[PBEsol] (101) surface of α-cristobalite SiO2 with 4.9 NH2 groups per nm², band of the Si-N stretch of NH2 bonded to Hf and Si (2 modes per cell) at the reacting site after the step N-H* + HfCl4 → N-HfCl3* + HCl, cell covering 1.6 square nanometres (remark: not checked against measurements; one of several forms of this termination; the product may have lower forms): infrared intensity (per cell, field normal to the surface) = 39 km/mol
[r2SCAN] amorphous mixed oxide of indium, gallium and zinc in the atomic proportions 2:1:2, O atom (bonded to 3 In and 1 Zn; 2.87 Å from the defect) at interstitial H (charge -1; as a hydroxyl; nearest metals Zn at 2.5 Å, In at 2.8 Å, In at 3.0 Å, In at 3.1 Å and Zn at 3.2 Å) (remark: not checked against measurements; a learned potential made the glass; metals trap two of the electrons, and in HSE06 such forms are almost never as stable as charge +1; without the cell's charged background, about 0.2 eV higher per unit of positive charge; with the core hole its sign may differ): initial-state O 1s binding-energy shift (relative to its element's mean in the defect-free film) = 0.20 eV, initial-state O 1s binding-energy shift (relative to the same atom without the defect) = -0.23 eV
[r2SCAN + transition-state theory with a kT/h prefactor] Si dangling bond with two Si and one O back bonds near the Si(001)/Al2O3 interface, 0.6 Å into the Si from interface 2, the lower (001) face of Si against Al2O3, total charge 0, reaction: Si-H → bare Si + H on a nearby anion (remark: one path at one site in one model; the same calculation in HSE06 missed its lab check): log10 of the zero-point-corrected forward rate per second (at 125 °C) = -12.4, log10 of the zero-point-corrected forward rate per second (at 400 °C) = -1.8
[LAK on r2SCAN geometries] 4H-SiC (space group P6₃mc) with 1.56% of the Si atoms replaced by O (7.6×10²⁰ cm⁻³), neutral charge state, periodic dopant images, hexagonal site coordinated by 4 C, cell held at the pristine r2SCAN lattice, point symmetry m (Cs), SOC neglected (remark: not checked against measurements; another form is close in energy, and other methods may prefer it): band velocity relative to the undoped band's (corrected for the array's band folding, conduction band, at the level that one electron per dopant would reach) = 0.97, spectral weight kept by the unfolded band (conduction band, at the level that one electron per dopant would reach) = 83 %, share of the band on O (conduction band, at the level that one electron per dopant would reach) = 1.6 %, share of the band on the replaced atom before doping (conduction band, at the level that one electron per dopant would reach) = 1.2 %
[transition-state theory on RPBE with PBEsol's prefactor] single Zn adatom at a square-microfacet (A-type) step on the Ru(0001) surface (remark: the same calculation in r2SCAN+rVV10 missed its lab check on barriers): rate per path of hopping along the step's foot (25 °C) = 910000 s⁻¹, rate per path of hopping along the step's foot (100 °C) = 2e+07 s⁻¹, rate per path of hopping along the step's foot (250 °C) = 6.8e+08 s⁻¹, rate per path of hopping along the step's foot (400 °C) = 4.8e+09 s⁻¹
[r2SCAN+rVV10] surface formed by adsorbing HBr on bare GaN(10-10) at an areal density of 4.1 nm⁻², simulation cell with a 0.99 nm² cross-section parallel to the surface (remark: from a provisional projection): mean ICOHP of the intact back bonds to N before the modification (surface Ga bonded to 1 Br of the added atoms) = -6.69 eV, mean ICOHP of the intact back bonds to N after the modification (surface Ga bonded to 1 Br of the added atoms) = -5.50 eV
[LAK on r2SCAN geometries] W-doped Zn2SnO4 (P4122), 12.5% W_Zn, 3.1×10²¹ cm⁻³, neutral dopant in a periodic supercell, site coordinated by 6 O, undoped r2SCAN lattice parameters, site symmetry 2, without SOC (remark: the same calculation in HSE06 missed its lab check): computed change in the band gap (undoped host with as many electrons in jellium) = -0.020 eV, rise of the absorption edge (undoped host with as many electrons in jellium) = 1.897 eV, optical effective mass (undoped host with as many electrons in jellium) = 0.571 m_e, unscreened plasma energy (undoped host with as many electrons in jellium) = 2.73 eV
[optB88-vdW on rev-vdW-DF2 geometries] bare Rh(111) substrate, ordered monolayer of the thiol C7H8S (R-SH → RS* + ½ H2, R = benzyl), surface density 4.6 molecules per nm², 2 in each cell (remark: not checked against measurements): reaction energy per molecule (from the uncoated surface and the gas, negative if favourable) = -2.30 eV
[r2SCAN+rVV10] Nb_3 adsorbed on pristine β-Si3N4(0001) (remark: the surface is metastable, as it has a lower form; this method missed its lab check; reactions weren't searched for, so a lower one may exist): energy of a form that breaks surface bonds, relative to the lowest intact form = 0.06 eV
[harmonic transition-state theory on RPBE//rev-vdW-DF2] cleavage of CH3CH2CH2CH3* into CH3CH2CH2CH2* and H* on the Al/Cu-terminated (101) surface of θ-phase CuAl2 (remark: the reactant is unbound in this method, so this means little): log10 of the forward rate constant in s⁻¹ (200 °C) = -7.0, log10 of the forward rate constant in s⁻¹ (300 °C) = -3.8, log10 of the forward rate constant in s⁻¹ (400 °C) = -1.5
[harmonic transition-state theory on optB88-vdW//rev-vdW-DF2] the reaction HCOOH* → COOH* + H* on Mo(110) precovered with 10.7 CO per nm², 1.12 nm² cell (remark: the same calculation in rev-vdW-DF2 missed its lab check on clean surfaces' barriers; the barrier may be too high, as the path starts above the reactants' lowest state): log10 of the forward rate constant in s⁻¹ (200 °C) = 3.9, log10 of the forward rate constant in s⁻¹ (300 °C) = 5.5, log10 of the forward rate constant in s⁻¹ (400 °C) = 6.7, log10 of the backward rate constant in s⁻¹ (300 °C, per site at unit coverages) = 3.0
[r2SCAN] amorphous mixed oxide of indium, gallium and zinc in the atomic proportions 4:2:3, Zn atom (bonded to 4 O; 3.55 Å from the defect) at an O vacancy holding one H (charge -1; as H on metal; the missing O was bonded to 1 In, 1 Ga and 2 Zn; nearest metals Ga at 1.7 Å, Zn at 1.9 Å, Zn at 1.9 Å, In at 2.6 Å and Ga at 3.2 Å) (remark: such values missed their lab check; a learned potential made the glass; metals trap two of the electrons, and in HSE06 such forms are almost never as stable as charge +1): quadrupole coupling C_Q of ⁶⁷Zn = -26.2 MHz, field-gradient asymmetry η = 0.72
[PBEsol on r2SCAN geometries] Pd2Si in P-62m, dissolved Sc, rich limits set by the pure elements or spontaneous vacancies, ignoring other compounds (remark: the same calculation in r2SCAN missed its lab check): equilibrium activation energy of diffusion by Pd vacancies, from its most stable site (Pd-rich) = 4.42 eV, equilibrium activation energy of diffusion by Pd vacancies, from its most stable site (Si-rich) = 1.82 eV
[optB88-vdW//rev-vdW-DF2] Si3H8* → SiH3SiH2* + SiH3* on C54-TiSi2(111) (Si-terminated) with 15.4 F/nm² preadsorbed, 1.36 nm² of surface per periodic cell (remark: the same calculation in rev-vdW-DF2 missed its lab check on clean surfaces' barriers; the layer has a lower arrangement that the search missed; the surface itself rearranges; counts from the reactant's rearranged layer; the top may be too high, as its layer is in a higher form than the reactant's; may include a further rebuilding of the surface; only an estimate, as no saddle converged; it binds differently on the clean surface): energy of the transition state less that on the clean surface, both relative to the gas = 2.90 eV
[HSE06 on r2SCAN geometries] amorphous In-Ga-Zn oxide (In:Ga:Zn = 3:1:2), In atom (bonded to 6 O; 2.58 Å from the defect) at an O vacancy with one H 2.1 Å away (charge -1; as H on metal; the missing O was bonded to 3 In; the metals nearest to the vacant site are In at 1.8 Å, In at 2.1 Å, In at 2.5 Å, In at 3.7 Å and In at 3.7 Å) (remark: such values missed their lab check, which had only other elements; a learned potential made the glass; the structure isn't a minimum in HSE06; it may ionize in a larger cell; metals trap two of the electrons, and in HSE06 such forms are almost never as stable as charge +1): quadrupole coupling C_Q of ¹¹⁵In = -287 MHz
[PBEsol on HSE06 geometries] monoclinic ZrO2, Ge_{Zr}-Va_{O} pair, charge +1, spin 1/2, on the O site with 3 Zr at a mean 2.09 Å, about C1 symmetry, nucleus: O with 3 Zr at 2.10 to 2.20 Å, 2.45 Å from the atom with the most spin (remark: this charge is never the stable one; the sign means little, as η is near 1): quadrupole coupling eQVzz/h of ¹⁷O = 0.33 MHz
[r2SCAN+rVV10] InGaZnO4 (amorphous, surface OH: 6.9 nm⁻²), band of the O-H stretch of OH bonded to Al and In (one mode per cell) at the reacting site before the step O-H* + O-AlMe2* → (O)2AlMe* + CH4 (earlier: AlMe3 monomer binds at O-H and loses Me as CH4), cell covering 1.2 square nanometres (remark: one small patch, and a learned potential made the glass; noisy force constants): Cartesian force constant between the bond's two atoms (along the bond) = 50.7 eV/Å²
[RPBE on r2SCAN geometries] substitutional Ta on the W site in amorphous W50Si20N30, average over sites (remark: not checked against measurements; a learned potential made the glass): substitution energy (against bulk Ta and bulk W) = -1.08 eV
[r2SCAN+rVV10] clean GaAs(110) (ε_∥ = −3.0%), neutral Sb atom on As's site, cell cross-section 1.27 nm² parallel to the surface: Bader charge of the Sb atom (in the top atomic layer) = -0.27 e, Bader charge of the Sb atom (in the second atomic layer) = -0.40 e, Bader charge of the Sb atom (in the third atomic layer) = -0.43 e, Bader charge of the Sb atom (in the fourth atomic layer) = -0.41 e, Bader charge of the Sb atom (in the sixth atomic layer) = -0.42 e
[HSE06] monoclinic Ga2O3, Li_{Ga}-S_{O} pair, charge +1, spin 1/2, on the Ga site with 4 O at a mean 1.84 Å and the O site with 3 Ga at a mean 1.91 Å, about C1 symmetry, nucleus: Ga with 4 O at 1.81 to 1.94 Å, 2.94 Å from the atom with the most spin (remark: this charge is never the stable one; the isotropic part lacks core polarization): isotropic ⁶⁹Ga hyperfine coupling a = 19.3 MHz, axial ⁶⁹Ga hyperfine coupling b (A∥ = a + 2b) = 2.88 MHz
[r2SCAN molecular dynamics] H/Cu(111) at a coverage of 27.3 atoms/nm², recoil ejection of Cu from the surface, Cu kicked along the outward surface normal with 6.027 eV, bonded by 9 Cu-Cu and 4 Cu-H bonds, 0.98 Å beneath the topmost atom, 0.66 nm² supercell, T = 0 K, single trajectory (remark: may be off, as the trajectory didn't conserve energy well): angle of its flight from the normal (as the CuH comes clear) = 30 degrees, kinetic energy of its lateral motion (as the CuH comes clear) = 0.19 eV, kinetic energy of its rotation and vibration (as the CuH comes clear) = 0.07 eV, kinetic energy of the slab (as the CuH comes clear) = 0.87 eV, largest displacement in the slab (as the CuH comes clear) = 2.01 Å
[LAK ΔSCF on r2SCAN geometries] amorphous mixed oxide of indium, gallium and zinc in the atomic proportions 1:4:1, Zn atom (neighbours O at 1.90, 2.05, 2.07 and 2.39 Å; H at 1.64 Å; nearest metal Ga at 2.79 Å; 1.64 Å from the defect) at an O vacancy holding one H (charge -1; as H on metal; the missing O was bonded to 3 Ga and 1 Zn; nearest metals Ga at 1.5 Å, Ga at 1.8 Å, Zn at 2.2 Å, Ga at 2.4 Å and Zn at 3.4 Å) (remark: not checked against measurements; a learned potential made the glass; it may ionize in a larger cell; metals trap two of the electrons, and in HSE06 such forms are almost never as stable as charge +1; without the cell's charged background, about 0.2 eV higher per unit of positive charge): core-level Zn 2p binding-energy shift (relative to its element's mean in the defect-free film) = -0.15 eV
[ωB97M-V//ωB97X-D3(BJ)] the gas-phase reaction MoH2Cp2 + Si(NH2)(OSiH3)3 → MoH(NHSi(OSiH3)3)Cp2 + H2, second reactant: a molecular model of an amino group on oxide; surface modeled: silicon oxynitride: Eckart tunneling factor at the highest transition state (100 °C) = 2.6, Eckart tunneling factor at the highest transition state (200 °C) = 1.7, Eckart tunneling factor at the highest transition state (300 °C) = 1.4, Eckart tunneling factor at the highest transition state (400 °C) = 1.3
[dielectric-dependent r2SCAN hybrid on r2SCAN geometries] SiC in P63mc, Sn on Si's site at the C core of the basal 90° Shockley partial, 4H polytype, Burgers vector 1/3⟨1-100⟩, line along ⟨11-20⟩, glide plane (0001), core structure: glide set, with the single-period reconstruction, one defect per 12.3 Å of line (remark: the same calculation in r2SCAN missed its lab check in Si; the clean core has a lower form, which was corrected for): binding energy to the dislocation (positive if they attract, charge 0) = 0.92 eV